According to r2SCAN meta-GGA, interstitial Cl in W2C (P-31m) (under 1 bar each of HCl and H2, if no compound forms) (remark: not checked against measurements) has a log10 of the chlorine solubility (atoms per host atom) at 100 °C of -90.6, a log10 of the chlorine solubility (atoms per host atom) at 400 °C of -52.9 and a log10 of the chlorine solubility (atoms per host atom) at 800 °C of -35.3.
At the RPBE on rescaled r2SCAN geometries level, the bound vacancy–chlorine pair in Au (gold) (Fm3̄m) (exposed to HCl and H₂ at 1 bar each, equilibrium vacancy population, compound formation suppressed) (remark: not checked against measurements) shows a log10 of the chlorine solubility (atoms per host atom) at 100 °C of -34.3, a log10 of the chlorine solubility (atoms per host atom) at 400 °C of -20.9 and a log10 of the chlorine solubility (atoms per host atom) at 800 °C of -14.6.